Relaxed structures from a DFT study of interstitial Li at the Ga core of the perfect 60° dislocation in GaP (F-43m)

They can include metastable forms and reference structures, such as a clean host or a free molecule. Learned potentials proposed many of the starting structures, and made any amorphous part.

The defect in the dipole's cell (Ga288LiP288, net moment 1 μB), relaxed in r2SCAN:
577
Lattice="18.2202 -18.9769 -0.8794 21.7806 18.9769 0.4988 0 0 15.4207" pbc="T T T"
P 23.842 -0.396 -0.216
P 22.106 -3.564 0.005
Ga 17.61 -2.765 -0.012
P 20.06 -6.722 0.147
Ga 22.273 -5.932 0.133
P 15.464 -3.607 0.069
Ga 24.302 -2.727 0.055
P 19.857 -16.206 0.19
Ga 15.502 -15.418 0.243
Ga 22.144 -15.412 0.191
P 22.298 -13.038 0.219
Ga 17.862 -12.25 0.245
Ga 24.57 -12.281 0.238
P 17.902 -9.888 0.246
P 24.619 -9.881 0.217
Ga 20.116 -9.089 0.206
P 26.884 -6.649 0.202
Ga 15.63 -5.954 0.203
P 29.184 -3.281 0.186
P 15.648 -13.059 0.303
Ga 26.873 -9.078 0.26
Ga 29.137 -5.744 0.259
P 10.661 -0.66 0.261
Ga 13.52 -9.123 0.36
P 13.466 -6.794 0.361
Ga 11.184 -2.93 0.385
P 11.325 -9.9 0.483
Ga 31.657 -2.613 0.465
Ga 9.105 -6.132 0.589
P 38.91 -0.418 0.627
Ga 34.585 0.421 0.643
P 6.882 -6.783 0.695
P 9.095 -3.843 0.707
P 32.282 -0.305 0.667
Ga 4.985 -2.748 0.843
P 35.063 2.758 0.801
Ga 33.113 6.764 0.924
P 5.522 -0.428 1.036
Ga 7.867 0.297 1.043
Ga 1.185 0.425 1.006
Ga 30.895 3.805 0.969
P 30.889 6.104 1.028
P 8.489 2.63 1.108
Ga 28.665 9.881 1.128
P 28.731 3.027 1.164
Ga 10.909 3.314 1.233
P 10.88 5.773 1.215
Ga 26.492 6.821 1.221
P 13.134 9.084 1.237
P 26.456 9.143 1.229
P 24.333 5.952 1.318
Ga 13.125 6.657 1.285
P 19.874 9.08 1.334
Ga 15.392 9.875 1.304
Ga 22.091 9.886 1.312
P 22.148 12.248 1.337
P 15.458 12.267 1.309
Ga 24.363 13.071 1.301
P 15.619 2.729 1.414
Ga 17.833 3.545 1.444
Ga 24.466 3.601 1.379
P 17.692 5.916 1.363
Ga 19.91 6.714 1.362
Ga 17.731 13.036 1.35
P 17.931 15.403 1.408
P 24.537 15.426 1.376
Ga 20.217 16.217 1.417
P 13.86 -0.512 1.498
P 22.312 2.759 1.462
Ga 16.006 0.371 1.597
P 20.518 -0.418 1.683
P 27.159 -0.33 1.704
Ga 22.684 0.415 1.673
P 18.749 -3.572 1.937
Ga 20.932 -2.763 1.906
Ga 29.09 0.858 1.889
P 25.572 -3.506 1.984
Ga 14.342 -2.811 1.977
Ga 27.829 -2.63 2.032
Ga 18.788 -15.405 2.125
Ga 21.19 -12.246 2.147
P 21.239 -9.873 2.135
Ga 23.478 -9.09 2.134
P 16.74 -6.743 2.131
P 23.443 -6.706 2.071
Ga 18.927 -5.932 2.066
Ga 25.676 -5.89 2.099
P 16.544 -16.229 2.157
P 18.951 -13.04 2.165
Ga 14.591 -12.244 2.244
P 27.998 -9.915 2.202
Ga 16.803 -9.096 2.179
P 30.268 -6.61 2.213
P 14.609 -9.904 2.273
Ga 12.368 -6.033 2.305
Ga 32.562 -5.881 2.348
P 12.254 -3.714 2.291
Ga 10.224 -9.161 2.433
P 32.729 -3.498 2.396
P 10.199 -6.855 2.49
Ga 35.079 -2.748 2.459
Ga 5.844 -5.966 2.647
P 35.599 -0.417 2.561
Ga 37.879 0.404 2.562
Ga 31.36 0.674 2.636
P 5.932 -3.629 2.746
Ga 8.144 -2.97 2.674
Ga 34.089 3.634 2.749
P 34.169 5.965 2.831
P 2.215 -0.395 2.929
P 31.889 2.952 2.863
P 8.76 -0.703 2.995
Ga 4.504 0.413 2.961
P 5.014 2.753 2.995
Ga 7.364 3.473 3.03
Ga 29.796 6.835 2.98
P 29.77 9.144 3.034
Ga 27.653 3.777 3.109
P 7.465 5.873 3.051
P 27.596 6.088 3.134
Ga 9.749 6.625 3.122
Ga 12.008 9.929 3.142
P 12.17 2.611 3.198
P 14.301 5.888 3.235
Ga 23.228 6.74 3.248
P 16.519 9.079 3.241
P 23.183 9.095 3.233
Ga 25.376 9.921 3.171
P 25.411 12.26 3.213
Ga 12.619 0.239 3.317
P 25.573 2.808 3.311
Ga 14.405 3.496 3.302
P 21.035 5.926 3.295
Ga 16.541 6.696 3.277
Ga 18.761 9.868 3.261
P 18.828 12.238 3.276
Ga 21.069 13.044 3.274
P 21.269 15.406 3.335
Ga 23.515 16.243 3.318
P 18.997 2.752 3.395
Ga 21.184 3.566 3.374
P 17.186 -0.425 3.57
P 23.843 -0.403 3.635
Ga 19.358 0.399 3.57
Ga 25.983 0.481 3.583
Ga 17.609 -2.765 3.842
P 15.463 -3.607 3.924
P 22.114 -3.561 3.858
Ga 24.325 -2.743 3.862
P 19.857 -16.206 4.044
Ga 22.144 -15.411 4.045
P 20.061 -6.722 4.001
P 26.88 -6.644 4.043
Ga 22.275 -5.929 3.98
P 29.173 -3.284 4.02
Ga 15.502 -15.419 4.098
P 22.299 -13.037 4.073
Ga 17.862 -12.25 4.1
Ga 24.57 -12.279 4.091
P 17.902 -9.888 4.101
P 24.62 -9.879 4.069
Ga 20.116 -9.089 4.059
Ga 26.873 -9.071 4.108
Ga 15.629 -5.955 4.058
Ga 29.134 -5.742 4.108
P 10.661 -0.661 4.116
P 15.648 -13.059 4.158
Ga 13.52 -9.123 4.215
P 13.465 -6.795 4.216
Ga 11.184 -2.93 4.24
P 11.325 -9.9 4.338
Ga 31.645 -2.619 4.312
Ga 9.105 -6.132 4.444
P 38.91 -0.418 4.481
P 32.281 -0.31 4.523
Ga 34.583 0.419 4.497
P 6.882 -6.783 4.551
P 9.095 -3.843 4.562
Ga 4.985 -2.748 4.698
P 35.062 2.757 4.656
Ga 30.894 3.804 4.825
Ga 33.112 6.763 4.78
P 5.522 -0.428 4.891
Ga 7.866 0.297 4.898
Ga 1.185 0.425 4.861
P 30.888 6.102 4.883
P 8.489 2.631 4.963
P 28.732 3.021 5.021
Ga 28.665 9.881 4.983
Ga 10.909 3.315 5.088
P 10.88 5.774 5.068
Ga 13.124 6.66 5.139
Ga 26.492 6.82 5.075
P 13.132 9.088 5.089
P 26.456 9.142 5.084
Ga 24.466 3.602 5.231
P 17.692 5.916 5.218
P 24.333 5.953 5.173
Ga 19.91 6.714 5.217
P 19.874 9.08 5.189
Ga 15.39 9.877 5.159
Ga 22.091 9.886 5.167
P 22.148 12.248 5.193
P 15.454 12.269 5.161
Ga 17.728 13.036 5.204
Ga 24.363 13.071 5.156
P 24.537 15.426 5.231
P 15.619 2.729 5.269
P 22.311 2.76 5.315
Ga 17.833 3.545 5.298
P 17.93 15.403 5.26
Ga 20.215 16.217 5.271
P 13.86 -0.512 5.353
P 20.517 -0.417 5.536
Ga 16.006 0.371 5.451
Ga 22.681 0.415 5.516
P 27.159 -0.331 5.554
P 18.749 -3.572 5.79
P 25.573 -3.507 5.827
Ga 14.342 -2.811 5.832
Ga 20.931 -2.763 5.751
Ga 29.09 0.855 5.765
P 23.442 -6.707 5.921
Ga 18.926 -5.932 5.918
Ga 25.675 -5.891 5.939
Ga 27.829 -2.631 5.865
P 16.544 -16.229 6.012
Ga 18.788 -15.405 5.98
P 18.951 -13.04 6.02
Ga 21.19 -12.246 6.001
P 21.239 -9.874 5.989
Ga 16.802 -9.096 6.033
Ga 23.478 -9.091 5.985
P 16.739 -6.743 5.986
Ga 14.591 -12.245 6.099
P 14.609 -9.904 6.128
P 27.998 -9.916 6.051
P 30.267 -6.609 6.064
P 12.254 -3.714 6.147
Ga 12.368 -6.033 6.161
Ga 32.562 -5.882 6.201
P 32.73 -3.499 6.244
Ga 10.224 -9.161 6.288
P 10.199 -6.855 6.345
Ga 35.079 -2.748 6.31
P 35.602 -0.418 6.414
Ga 37.88 0.404 6.415
Ga 5.844 -5.966 6.502
Ga 8.144 -2.97 6.529
Ga 31.366 0.672 6.491
P 5.933 -3.629 6.601
Ga 34.089 3.634 6.604
P 31.889 2.952 6.72
P 34.169 5.965 6.686
P 8.761 -0.703 6.849
P 2.215 -0.395 6.784
Ga 4.504 0.413 6.816
P 5.014 2.753 6.85
Ga 29.796 6.835 6.836
Ga 7.364 3.473 6.884
P 7.465 5.873 6.905
P 29.77 9.145 6.889
Ga 27.654 3.779 6.962
P 27.596 6.09 6.988
Ga 9.749 6.624 6.974
Ga 12.008 9.929 6.995
Ga 25.376 9.92 7.025
P 12.17 2.611 7.053
P 14.301 5.888 7.089
P 21.035 5.925 7.15
Ga 16.541 6.697 7.132
Ga 23.228 6.739 7.104
P 16.519 9.079 7.095
P 23.184 9.094 7.088
Ga 18.761 9.868 7.116
P 18.828 12.239 7.129
P 25.411 12.26 7.068
Ga 21.069 13.044 7.128
Ga 12.619 0.239 7.171
P 25.572 2.81 7.165
Ga 14.405 3.496 7.156
Ga 21.185 3.565 7.228
P 21.268 15.407 7.189
Ga 23.514 16.243 7.173
P 18.997 2.753 7.25
P 17.186 -0.425 7.425
Ga 19.357 0.399 7.424
Ga 25.979 0.483 7.425
P 23.836 -0.395 7.487
P 22.103 -3.565 7.712
Ga 17.61 -2.765 7.696
Ga 24.299 -2.731 7.668
Ga 22.27 -5.934 7.826
P 15.464 -3.607 7.779
P 19.857 -16.206 7.899
Ga 22.144 -15.412 7.9
P 22.298 -13.038 7.928
Ga 24.57 -12.282 7.945
P 24.619 -9.882 7.922
Ga 20.115 -9.09 7.913
P 20.057 -6.723 7.854
P 26.886 -6.652 7.883
Ga 15.63 -5.954 7.913
P 29.187 -3.282 7.856
Ga 15.503 -15.418 7.952
P 15.648 -13.059 8.013
Ga 17.862 -12.251 7.955
P 17.901 -9.889 7.956
Ga 26.873 -9.081 7.957
Ga 29.138 -5.742 7.958
P 10.661 -0.66 7.971
Ga 13.52 -9.123 8.07
P 13.466 -6.794 8.072
Ga 11.184 -2.929 8.096
P 11.325 -9.899 8.193
Ga 31.659 -2.614 8.161
Ga 9.105 -6.132 8.299
P 38.91 -0.418 8.336
P 6.882 -6.782 8.406
P 9.095 -3.843 8.417
P 32.292 -0.309 8.376
Ga 34.592 0.42 8.35
P 35.064 2.757 8.511
Ga 4.984 -2.748 8.553
Ga 33.113 6.764 8.635
P 5.522 -0.428 8.746
Ga 1.185 0.425 8.716
Ga 30.894 3.806 8.68
P 30.889 6.104 8.739
Ga 7.867 0.297 8.752
P 8.489 2.63 8.817
Ga 28.665 9.881 8.839
P 28.73 3.031 8.878
Ga 10.909 3.314 8.943
P 10.88 5.773 8.922
Ga 26.492 6.821 8.93
P 13.134 9.085 8.941
P 26.456 9.143 8.939
P 24.334 5.951 9.028
Ga 13.125 6.657 8.994
P 19.874 9.08 9.044
Ga 15.391 9.876 9.013
Ga 22.091 9.886 9.022
P 22.148 12.248 9.047
P 15.457 12.268 9.013
Ga 24.363 13.071 9.011
P 15.619 2.729 9.124
Ga 24.467 3.599 9.088
P 17.692 5.916 9.073
Ga 19.91 6.714 9.072
Ga 17.73 13.036 9.059
P 17.93 15.403 9.113
P 24.536 15.426 9.086
Ga 20.216 16.217 9.126
P 13.86 -0.512 9.208
P 22.312 2.76 9.171
Ga 17.833 3.545 9.154
Ga 16.006 0.371 9.306
P 20.516 -0.417 9.392
P 27.152 -0.31 9.404
Ga 22.679 0.416 9.375
P 18.749 -3.572 9.646
Ga 20.929 -2.761 9.609
Ga 29.098 0.858 9.584
P 25.557 -3.506 9.662
Ga 14.343 -2.811 9.688
Ga 27.848 -2.582 9.664
Ga 18.789 -15.406 9.835
P 21.236 -9.876 9.844
Ga 23.475 -9.101 9.837
P 16.74 -6.743 9.842
P 23.424 -6.716 9.775
Ga 18.927 -5.932 9.775
Ga 25.651 -5.932 9.753
P 16.544 -16.229 9.867
P 18.95 -13.041 9.875
Ga 21.189 -12.249 9.856
P 28 -9.919 9.903
Ga 16.803 -9.096 9.889
P 30.278 -6.618 9.908
Ga 14.591 -12.245 9.954
P 14.609 -9.904 9.983
Ga 12.368 -6.033 10.016
P 12.254 -3.714 10.002
Ga 10.224 -9.16 10.143
Ga 32.573 -5.887 10.056
P 32.733 -3.502 10.095
P 10.199 -6.855 10.2
Ga 35.087 -2.747 10.166
P 35.604 -0.417 10.271
Ga 37.883 0.405 10.271
Ga 31.364 0.67 10.337
Ga 5.844 -5.966 10.357
Ga 8.144 -2.971 10.384
P 5.932 -3.629 10.456
Ga 34.089 3.633 10.458
P 34.169 5.964 10.541
P 2.215 -0.395 10.639
P 31.888 2.95 10.573
P 8.761 -0.703 10.705
Ga 4.504 0.412 10.671
P 5.013 2.752 10.705
Ga 7.364 3.471 10.74
Ga 29.795 6.836 10.691
P 29.77 9.145 10.744
Ga 27.652 3.782 10.819
P 7.465 5.872 10.76
P 27.594 6.092 10.845
Ga 9.75 6.617 10.829
P 12.17 2.611 10.908
P 14.302 5.888 10.944
P 16.52 9.079 10.95
P 23.184 9.094 10.943
Ga 12.014 9.919 10.85
Ga 25.376 9.92 10.881
P 25.411 12.26 10.923
Ga 12.618 0.239 11.027
P 25.574 2.806 11.023
Ga 14.405 3.495 11.012
P 21.035 5.925 11.005
Ga 16.541 6.696 10.987
Ga 23.228 6.739 10.959
Ga 18.761 9.868 10.971
P 18.828 12.239 10.985
Ga 21.069 13.044 10.984
P 21.268 15.407 11.044
Ga 23.514 16.243 11.028
P 18.997 2.752 11.106
Ga 21.185 3.564 11.085
P 17.186 -0.425 11.281
P 23.837 -0.391 11.345
Ga 19.357 0.399 11.281
Ga 25.983 0.478 11.295
P 15.464 -3.607 11.634
P 22.102 -3.565 11.569
Ga 17.61 -2.765 11.553
Ga 24.292 -2.722 11.567
P 20.06 -6.723 11.711
Ga 22.273 -5.932 11.694
Li 26.832 -4.227 11.65
P 29.166 -3.278 11.732
P 19.857 -16.207 11.755
Ga 15.504 -15.417 11.808
Ga 22.144 -15.414 11.756
P 22.296 -13.04 11.784
Ga 17.862 -12.25 11.81
Ga 24.568 -12.288 11.802
P 17.902 -9.888 11.812
P 24.61 -9.886 11.781
Ga 20.116 -9.09 11.77
Ga 26.871 -9.131 11.82
P 26.876 -6.675 11.755
Ga 15.63 -5.954 11.769
Ga 29.19 -5.785 11.824
P 10.66 -0.66 11.827
P 15.648 -13.058 11.868
Ga 13.521 -9.123 11.925
P 13.466 -6.794 11.927
P 11.325 -9.899 12.048
Ga 11.184 -2.929 11.951
Ga 31.718 -2.608 12.028
Ga 9.105 -6.132 12.154
P 38.91 -0.418 12.192
P 32.29 -0.298 12.231
Ga 34.595 0.423 12.207
P 6.882 -6.782 12.261
P 9.095 -3.843 12.272
Ga 4.984 -2.748 12.408
P 35.064 2.76 12.366
Ga 30.895 3.806 12.534
Ga 33.113 6.764 12.49
P 5.522 -0.428 12.601
Ga 7.867 0.297 12.608
Ga 1.185 0.424 12.572
P 30.889 6.105 12.593
P 8.489 2.63 12.673
P 28.729 3.035 12.732
Ga 28.665 9.881 12.694
Ga 10.909 3.313 12.798
P 10.88 5.773 12.779
Ga 13.125 6.655 12.85
Ga 26.491 6.822 12.786
P 13.135 9.084 12.799
P 26.455 9.144 12.795
Ga 24.467 3.6 12.944
P 17.692 5.916 12.928
P 24.334 5.951 12.883
Ga 19.91 6.714 12.928
P 19.874 9.08 12.899
Ga 15.393 9.874 12.869
Ga 22.091 9.886 12.877
P 22.148 12.248 12.903
P 15.458 12.267 12.871
Ga 17.732 13.036 12.915
Ga 24.363 13.071 12.866
P 24.536 15.426 12.941
P 15.619 2.729 12.979
P 22.312 2.759 13.028
Ga 17.833 3.545 13.009
P 17.931 15.403 12.971
Ga 20.217 16.217 12.982
P 13.86 -0.512 13.063
P 20.516 -0.417 13.248
Ga 16.006 0.371 13.162
Ga 22.68 0.414 13.239
P 27.159 -0.32 13.274
Ga 29.096 0.863 13.431
P 18.75 -3.572 13.502
Ga 14.342 -2.811 13.543
Ga 20.931 -2.761 13.471
P 23.434 -6.711 13.637
Ga 18.927 -5.932 13.632
P 25.56 -3.491 13.581
Ga 27.867 -2.586 13.647
P 16.544 -16.228 13.723
Ga 18.789 -15.405 13.691
P 18.951 -13.04 13.731
Ga 21.19 -12.248 13.713
P 21.238 -9.875 13.7
Ga 16.803 -9.096 13.744
Ga 23.476 -9.096 13.703
P 16.74 -6.743 13.697
Ga 25.663 -5.915 13.697
Ga 14.591 -12.244 13.81
P 14.609 -9.903 13.838
P 27.999 -9.92 13.773
P 30.279 -6.619 13.791
Ga 12.368 -6.033 13.871
Ga 32.574 -5.887 13.915
P 12.254 -3.714 13.857
Ga 10.224 -9.16 13.999
P 32.737 -3.503 13.971
Ga 35.089 -2.747 14.026
P 10.199 -6.855 14.055
P 35.602 -0.416 14.128
Ga 37.881 0.405 14.128
Ga 5.844 -5.966 14.213
Ga 8.144 -2.971 14.24
Ga 31.358 0.674 14.2
P 5.932 -3.629 14.311
Ga 34.089 3.634 14.315
P 31.889 2.952 14.428
P 34.169 5.965 14.396
P 2.215 -0.395 14.495
Ga 4.504 0.412 14.526
Ga 29.796 6.836 14.546
P 8.761 -0.703 14.561
P 5.013 2.752 14.561
Ga 7.364 3.471 14.596
P 7.464 5.871 14.617
P 29.77 9.145 14.599
Ga 27.651 3.782 14.675
P 27.595 6.092 14.7
Ga 9.75 6.617 14.688
Ga 12.014 9.918 14.709
Ga 25.375 9.921 14.736
P 12.17 2.61 14.764
P 14.301 5.888 14.8
Ga 16.541 6.696 14.843
Ga 23.228 6.739 14.814
P 16.52 9.079 14.806
P 23.184 9.094 14.798
Ga 18.761 9.868 14.826
P 18.828 12.238 14.841
P 25.411 12.26 14.779
Ga 21.07 13.044 14.839
Ga 12.618 0.239 14.882
P 25.572 2.809 14.878
Ga 14.405 3.495 14.867
Ga 21.185 3.565 14.941
P 21.035 5.925 14.861
P 21.268 15.407 14.9
Ga 23.514 16.243 14.883
P 18.998 2.752 14.961
P 17.187 -0.425 15.136
Ga 19.358 0.398 15.139
Ga 25.985 0.484 15.158
